1. S2TeY2 (space group No. 71): r2SCAN+rVV10 average phonon frequency of the Y atoms 144 cm-1, average phonon frequency of the Te atoms 89 cm-1, average phonon frequency of the S atoms 235 cm-1
2. F5OV3 (space group No. 12): r2SCAN+U average phonon frequency of the V atoms 272 cm-1, average phonon frequency of the O atoms 384 cm-1, average phonon frequency of the F atoms 307 cm-1
3. AgF6Mg (space group No. 2): r2SCAN average phonon frequency of the Ag atoms 239 cm-1, average phonon frequency of the Mg atoms 310 cm-1, average phonon frequency of the F atoms 285 cm-1
4. FeNbF6 (space group P-1): r2SCAN+U average phonon frequency of the Fe atoms 210 cm-1, average phonon frequency of the Nb atoms 250 cm-1, average phonon frequency of the F atoms 272 cm-1
5. O4Sn3 (space group No. 135): r2SCAN average phonon frequency of the Sn atoms 155 cm-1, average phonon frequency of the O atoms 406 cm-1
6. ordered Mg0.25Zn0.75O (space group No. 8): r2SCAN average phonon frequency of the Mg atoms 359 cm-1, average phonon frequency of the Zn atoms 185 cm-1, average phonon frequency of the O atoms 451 cm-1
7. CaO10P2V2 (space group No. 43): r2SCAN+U average phonon frequency of the Ca atoms 179 cm-1, average phonon frequency of the V atoms 323 cm-1, average phonon frequency of the P atoms 644 cm-1, average phonon frequency of the O atoms 508 cm-1
8. Ba7Bi(BO3)6 (space group R-3): r2SCAN average phonon frequency of the Ba atoms 96 cm-1, average phonon frequency of the Bi atoms 116 cm-1, average phonon frequency of the B atoms 870 cm-1, average phonon frequency of the O atoms 424 cm-1
9. NiO4V (space group No. 12): r2SCAN+U average phonon frequency of the Ni atoms 288 cm-1, average phonon frequency of the V atoms 360 cm-1, average phonon frequency of the O atoms 442 cm-1
10. B4Ga3O12Sr (space group No. 155): r2SCAN average phonon frequency of the Sr atoms 144 cm-1, average phonon frequency of the Ga atoms 203 cm-1, average phonon frequency of the B atoms 851 cm-1, average phonon frequency of the O atoms 499 cm-1
11. low-temperature tetragonal La2NiO4: r2SCAN+U average phonon frequency of the La atoms 132 cm-1, average phonon frequency of the Ni atoms 244 cm-1, average phonon frequency of the O atoms 350 cm-1
12. Ba3NaO6Pd (space group No. 167): r2SCAN mean phonon frequency 256 cm-1, Debye temp. (from avg. phonon frequency) 491 K, widest gap in the phonon density of states 19 cm-1, ZPE 47.6 meV/atom, gravimetric heat capacity at constant volume (298 K) 0.371 J g⁻¹ K⁻¹
13. Ba2O8P2Pd (space group No. 12): r2SCAN average phonon frequency of the Ba atoms 102 cm-1, average phonon frequency of the Pd atoms 192 cm-1, average phonon frequency of the P atoms 632 cm-1, average phonon frequency of the O atoms 493 cm-1
14. BaCdAsF (space group P4/nmm): r2SCAN average phonon frequency of the Ba atoms 93 cm-1, average phonon frequency of the Cd atoms 95 cm-1, average phonon frequency of the As atoms 137 cm-1, average phonon frequency of the F atoms 217 cm-1
15. AgAsS2 (space group R-3): r2SCAN average phonon frequency of the Ag atoms 64 cm-1, average phonon frequency of the As atoms 163 cm-1, average phonon frequency of the S atoms 230 cm-1
16. O8SrTi4 (space group No. 2): r2SCAN+U average phonon frequency of the Sr atoms 120 cm-1, average phonon frequency of the Ti atoms 296 cm-1, average phonon frequency of the O atoms 436 cm-1